Calculated properties

SrCuSn2Se4 (Cmcm) by r2SCAN+rVV10 => bare plasma frequency ω_pl 2.42 eV, root-mean-square Fermi velocity 4.43 ×10⁵ m/s, ρλ 39.4 ×10⁻¹⁶ Ω m², minimum unscreened plasma frequency 1.95 eV, Drude plasma energy (maximum over directions) 3.10 eV, resistivity scaling figure of merit ρλ for the best axis 24.5 ×10⁻¹⁶ Ω m²
francium copper neptunium selenide (FrCuNpSe₃) (No. 63) by hybrid DFT (HSE06) => theoretical band-gap energy 1.83 eV
calcium gadolinium copper sulfide (CaGdCuS₃) (No. 63) by r2SCAN shifted to the HSE06 gap => theoretical optical absorption onset relative to E_g 0.62 eV, lowest photon energy with direct absorption coefficient α_dir ≥ 10 μm⁻¹ 3.49 eV, direct optical absorption coefficient α at λ = 589 nm 0.00 per μm, ideal solar conversion efficiency of a 0.5 micron thick PV cell without phonon-assisted absorption 7.4 %
Ba4AgGa (P4/mmm) by r2SCAN+rVV10 (remark: metallic, and in good metals electrons carry most of the heat) => K/μ 1.71, compressional wave velocity 2.51 km s⁻¹, transverse elastic wave velocity v_t 1.44 km s⁻¹, average speed of sound 1.60 km s⁻¹, T_Debye 136 K, amorphous limit of the lattice thermal conductivity 0.24 W m⁻¹ K⁻¹
Ac₂F₄Se (No. 166) by DFT (r2SCAN) => valence-band hole effective mass within the ab plane 1.2 m_0
yttrium nickel indium germanide (Y₄Ni₂InGe₄) (No. 12) by DFT (r2SCAN) => product of resistivity and electron mean free path along the least favourable axis 43.8 ×10⁻¹⁶ Ω m²
potassium lanthanum cerium oxide (K₂LaCeO₄) (No. 10) by r2SCAN+U => E_f -2.96 eV/atom
C₁₈H₁₄Cl₄CuN₄O₁₀ (No. 2) by r2SCAN+rVV10 => total magnetic moment per atom 0.02 μB/atom
H₄N₁₂P₆Pb (No. 42) by DFT (r2SCAN) => electric field gradient (EFG) V_zz at lead nuclei -14.6 ×10²¹ V/m², EFG asymmetry parameter η at the Pb site 0.27, electric field gradient (EFG) V_zz at hydrogen nuclei 3.38 ×10²¹ V/m², EFG asymmetry parameter η at the H site 0.17, abs(C_Q) for H 0.233 MHz, highest pure quadrupole resonance frequency of hydrogen 0.185 MHz
ClCuH₆NO₆Se₂ (No. 62) by DFT (r2SCAN) => b-axis hole mass m_h,b 1.2 m_0, a-axis hole mass m_h,a 11 m_0, m_h* (∥ c) 16 m_0
intermetallic Au₄Zn₃ (No. 139) by DFT (r2SCAN) => volume-normalized absorption cross section of a small nanosphere in water (400–700 nm) 23 μm²/μm³, volume-normalized absorption cross section of a small nanosphere in water (700–1350 nm) 1.6 μm²/μm³
intermetallic Sc₂MgIr₂ (No. 71) by DFT (r2SCAN) => scandium 3d occupation number per atom 1.8, scandium 3d band centre (filled states only, Fermi level at zero) -2.42 eV, iridium 5d occupation number per atom 8.3, iridium 5d band centre (filled states only, Fermi level at zero) -2.71 eV
intermetallic Ti₃Cu₄Sn₂ (No. 189) by DFT (r2SCAN) => elastic shear modulus 58.9 GPa, modulus of elasticity in tension 153 GPa, negative ratio of transverse to axial strain 0.30, ρ_calc 7.39 g/cm3, inverse volume compressibility 129 GPa, universal elastic anisotropy index 0.16
Sc3Mg8 (R-3m) by DFT (r2SCAN) => log-log slope of magnetic moment versus volume 1.82, inverse volume compressibility 45.7 GPa
lanthanum silver tin telluride (LaAgSnTe₃) (No. 11) by r2SCAN+rVV10 => electron density-of-states effective mass 0.86 m_0, effective conduction band density of states (300 K) 2e+19 per cm³, gap to the next-higher conduction band 0.01 eV, hole mass 0.35 m_0, density of states effective mass of holes 0.55 m_0, effective density of states in the valence band at 300 K 1e+19 per cm³
CoRuSi (Pnma) by DFT (r2SCAN) => elastic shear modulus 69.7 GPa, modulus of elasticity in tension 190 GPa, negative ratio of transverse to axial strain 0.36, ρ_calc 8.70 g/cm3, inverse volume compressibility 229 GPa, universal elastic anisotropy index 3.1